[r2SCAN] tetragonal La2PdCu3As4 (lanthanum palladium copper arsenide) in P-4m2: average atomic basin volume of lanthanum from Bader analysis = 21.4 Å³, average atomic basin volume of palladium from Bader analysis = 18.7 Å³, average atomic basin volume of copper from Bader analysis = 13.5 Å³, average atomic basin volume of arsenic from Bader analysis = 21.2 Å³
[r2SCAN] monoclinic Y2Cu7Al3 intermetallic in P2/m: average atomic basin volume of yttrium from Bader analysis = 15.4 Å³, average atomic basin volume of copper from Bader analysis = 17.0 Å³, average atomic basin volume of aluminum from Bader analysis = 11.6 Å³
[r2SCAN+rVV10] monoclinic I2O3Rb8 in C2/m: average atomic basin volume of rubidium from Bader analysis = 30.4 Å³, average atomic basin volume of oxygen from Bader analysis = 22.6 Å³, average atomic basin volume of iodine from Bader analysis = 63.8 Å³
[r2SCAN] tetragonal BaCoAm2S5 (barium cobalt americium sulfide) in I4/mcm: average atomic basin volume of barium from Bader analysis = 25.4 Å³, average atomic basin volume of cobalt from Bader analysis = 12.2 Å³, average atomic basin volume of americium from Bader analysis = 19.4 Å³, average atomic basin volume of sulfur from Bader analysis = 25.3 Å³
[r2SCAN] tetragonal Sr2Pd3AuGe4 (strontium palladium gold germanide) in P-4m2: average atomic basin volume of strontium from Bader analysis = 18.2 Å³, average atomic basin volume of palladium from Bader analysis = 21.6 Å³, average atomic basin volume of gold from Bader analysis = 23.8 Å³, average atomic basin volume of germanium from Bader analysis = 19.1 Å³
[r2SCAN+rVV10] monoclinic Na3PaSn2Se6 (sodium protactinium tin selenide) in C2/m: average atomic basin volume of sodium from Bader analysis = 9.8 Å³, average atomic basin volume of protactinium from Bader analysis = 20.2 Å³, average atomic basin volume of tin from Bader analysis = 23.3 Å³, average atomic basin volume of selenium from Bader analysis = 36.4 Å³
[r2SCAN+U] monoclinic Ba3Ti2MoO9 (barium titanium molybdenum oxide) in C2/m: average atomic basin volume of barium from Bader analysis = 20.5 Å³, average atomic basin volume of titanium from Bader analysis = 7.0 Å³, average atomic basin volume of molybdenum from Bader analysis = 10.3 Å³, average atomic basin volume of oxygen from Bader analysis = 12.2 Å³
[r2SCAN] cubic EuMgCdTl intermetallic in F-43m: average atomic basin volume of europium from Bader analysis = 21.0 Å³, average atomic basin volume of magnesium from Bader analysis = 9.5 Å³, average atomic basin volume of cadmium from Bader analysis = 33.5 Å³, average atomic basin volume of thallium from Bader analysis = 38.7 Å³
[r2SCAN] CaY4Rh5 in P4/mmm: average atomic basin volume of calcium from Bader analysis = 13.1 Å³, average atomic basin volume of yttrium from Bader analysis = 14.4 Å³, average atomic basin volume of rhodium from Bader analysis = 25.7 Å³
[r2SCAN] tetragonal CaFeGe (calcium iron germanide) in P4/nmm: average atomic basin volume of calcium from Bader analysis = 14.8 Å³, average atomic basin volume of iron from Bader analysis = 14.8 Å³, average atomic basin volume of germanium from Bader analysis = 30.7 Å³
[r2SCAN+U] triclinic CuGe4Ho2O12 in P-1: average atomic basin volume of holmium from Bader analysis = 13.1 Å³, average atomic basin volume of copper from Bader analysis = 10.5 Å³, average atomic basin volume of germanium from Bader analysis = 7.8 Å³, average atomic basin volume of oxygen from Bader analysis = 15.1 Å³
[r2SCAN] L21 AlFe2Nb: average atomic basin volume of iron from Bader analysis = 15.8 Å³, average atomic basin volume of niobium from Bader analysis = 12.9 Å³, average atomic basin volume of aluminum from Bader analysis = 6.1 Å³
[r2SCAN+U] triclinic Cs2PbCo3F12 (cesium lead cobalt fluoride) in P-1: average atomic basin volume of cesium from Bader analysis = 36.1 Å³, average atomic basin volume of lead from Bader analysis = 20.6 Å³, average atomic basin volume of cobalt from Bader analysis = 7.9 Å³, average atomic basin volume of fluorine from Bader analysis = 14.7 Å³
[r2SCAN+rVV10] trigonal YInSnCl6 (yttrium indium tin chloride) in P312: average atomic basin volume of yttrium from Bader analysis = 14.0 Å³, average atomic basin volume of indium from Bader analysis = 31.6 Å³, average atomic basin volume of tin from Bader analysis = 22.4 Å³, average atomic basin volume of chlorine from Bader analysis = 34.9 Å³
[r2SCAN+rVV10] CsLaCd2Cl8 in P-1: average atomic basin volume of cesium from Bader analysis = 38.9 Å³, average atomic basin volume of lanthanum from Bader analysis = 20.9 Å³, average atomic basin volume of cadmium from Bader analysis = 18.1 Å³, average atomic basin volume of chlorine from Bader analysis = 33.0 Å³
[r2SCAN+U] Ra2VSi2O8 in P4bm: average atomic basin volume of radium from Bader analysis = 27.8 Å³, average atomic basin volume of vanadium from Bader analysis = 8.1 Å³, average atomic basin volume of silicon from Bader analysis = 2.9 Å³, average atomic basin volume of oxygen from Bader analysis = 16.0 Å³